First-principles data

When neutral V_F in Rb2OsF6 (space group Fm-3m) (36-atom cell, from the pure elements) is calculated with PBEsol, the formation energy E_f is 4.66 eV.

When Cu7Al3 (space group C2/m) is calculated with rMS-RPBEl, the density of electronic states g(E) within roughly 0.2 eV on either side of the Fermi level is 0.261 states/eV per atom.

We ran r2SCAN on the (010) surface of Nb2Co3Cu (space group Ama2) (12.3 Å film) and found that its vacuum work function is 4.17 eV.

We ran HSEsol on the (101) surface of cobalt digermanide (CoGe2) (space group I4/mcm) (9.4 Å film) and found that its vacuum work function is 4.73 eV.

We ran PBEsol on the (110) surface of HfCoNiIn (space group F-43m) (6.6 Å film) and found that its net spin moment is 0.00 μB per atom.

We ran PET-OMat-S (machine-learned potential) on Mn_V in Zr2V3Ir (space group R-3m) (1 in 12) and found that its energy of substitution is -0.22 eV.

We ran r2SCAN on the (100) surface of Ir2Ni8Zn (space group C2/m) (12.2 Å film) and found that its calculated E_gap is 0.00 eV.

When neutral V_Zr in cadmium hexafluorozirconate (CdZrF6) (space group Fm-3m) (32-atom cell, from the pure elements) is calculated with PBEsol, the formation energy E_f is 22.91 eV.

We ran HSE06 on the (100) surface of Ba2LaRh (space group P4/nmm) (12.3 Å film) and found that its vacuum work function is 2.36 eV.

We ran r2SCAN on IrSn4 (space group P4/nbm) and found that its density of electronic states g(E) within roughly 0.2 eV on either side of the Fermi level is 0.284 states/eV per atom.

When Na4AlGa3P4H4 (space group Cm) is calculated with HSE06 (remark: doubtful: it includes the strain energy of another functional's geometry), the E_mix (ref. NaAlPH and NaGaPH, both P63mc) is 0.612 meV per atom.

When Sb substituting for Se (next to 3 Cr and 1 Mn) in AgCr4MnSe8 (space group I-4m2) (1 in 16) is calculated with HSE06, the density of electronic states g(E) within roughly 0.4 eV on either side of the Fermi level is 0.185 states/eV per atom, the electron spin polarization in an energy window around E_F is 43.55 %, the total magnetic moment per cell is 31.06 Bohr magnetons and the largest atomic spin magnetic moment is 4.447 Bohr magnetons.

When MgPdGa (space group I4mm) is calculated with rMS-RPBEl (remark: doubtful: it includes the strain energy of another functional's geometry), the ΔE_f is -0.60 eV per atom.

When neutral V_Sn (10-fold site) in Y3NiSn5 (space group P31m) (27-atom cell) is calculated with HSE12, the density of electronic states g(E) within roughly 0.4 eV on either side of the Fermi level is 0.410 states/eV per atom.

We ran r2SCAN on the (11-20) surface of NaBeSb (space group P63/mmc) (8.3 Å film) and found that its EA is 3.14 eV.

When the (001) surface of Ag8Sn (space group I4/mmm) (8.1 Å film) is calculated with r2SCAN+SOC (remark: doubtful), the vacuum work function is 4.36 eV.

We ran r2SCAN on Li6NCl3 (space group P-3m1) and found that its CBM effective mass is 0.48 m₀.

We ran WC on neutral V_Mo in HfMoAs (space group P31m) (27-atom cell) and found that its density of electronic states g(E) within roughly 0.4 eV on either side of the Fermi level is 0.500 states/eV per atom.

We ran LDA on Li2BaSiSTe2Se (space group Cm) and found that its ΔE_f is -1.13 eV per atom.

When neutral N_i in titanium monotelluride (TiTe) (space group P4/nmm) (32-atom cell, Te-rich) is calculated with LDA (remark: doubtful: it includes the strain energy of another functional's geometry), the formation energy E_f is -2.00 eV.

We ran EV93 on GaAl4As4Sb (space group C2) and found that its CBM effective mass is 0.18 m₀.

When CsHgFCl2 (space group P21/m) is calculated with DD-PBE0, the calculated widest gap in the density of states around E_F is 5.412 eV and the calculated ε(lowest unoccupied) − ε(highest occupied) is 5.412 eV.

We ran r2SCAN+rVV10 on neutral V_Mg (site 3 of 3) in Mg3CdZn2Se6 (space group Cm) (36-atom cell) and found that its total magnetic moment per cell is 2 Bohr magnetons and its largest atomic spin magnetic moment is 0.288 Bohr magnetons.

We ran r2SCAN on Ti3Mo2Pt (space group P4/mmm) and found that its a is 3.167 Å, its length of lattice vector c is 9.355 Å, its crystallographic density D_x is 9.387 g/cc, its average nearest-neighbor distance ⟨d_NN⟩ is 2.712 Å and its shortest interatomic distance is 2.694 Å.

We ran GAM on the (11-20) surface of Y2PTe (space group R-3m) (8.1 Å film) (remark: doubtful: it includes the strain energy of another functional's geometry) and found that its surface energy γ is 0.93 J m-2.

When LaAg2Sn2 (space group P4/nmm) is calculated with vdW-DF-cx, the ΔE_f is -0.41 eV per atom.

When I_Te (site 1 of 3) in Hg6SeTe5 (space group P2) (1 in 10) is calculated with r2SCAN, the energy of substitution is 0.17 eV.

We ran HISS on neutral Mg_Pd in MgPtPdAg (space group Pmmm) (32-atom cell) and found that its density of electronic states g(E) within roughly 0.4 eV on either side of the Fermi level is 0.218 states/eV per atom.

When the (010) surface of Rb2CdO2 (space group Pbcn) (9.5 Å film) is calculated with PBEsol, the surface energy γ is 0.53 J m-2.

When the (001) surface of Mg4Y3Cu2 (space group C2/m) (7.6 Å film) is calculated with LDA (remark: doubtful: it includes the strain energy of another functional's geometry), the surface energy γ is 0.89 J m-2.

We ran SOGGA on ScZn4Ga2 (space group P2/m) and found that its calculated E_gap is 0.00 eV.

When ordered GeS0.375Se0.625 (space group Pm) is calculated with r2SCAN+rVV10, the calculated widest gap in the density of states around E_F is 1.124 eV and the calculated ε(lowest unoccupied) − ε(highest occupied) is 1.124 eV.